Simulation summary

Crystal & Case & Method & ¹³C isotropic hyperfine parameter a_iso [MHz] & ¹³C anisotropic hyperfine parameter b (A∥ = a + 2b) [MHz] & Site spin magnetisation (Voronoi-cell integration) [electrons] \\
\hline
diamond (carbon) & boron–tin complex (B_C–Sn_C), charge 0, spin 1/2, about C3v symmetry, nucleus: C with 4 C at 1.52 to 1.54 Å, 3.62 Å from the atom with the most spin, mean of 3 alike & DD-PBE0 on HSE06 geometries & 14.2 & 2.21 & 0.016 \\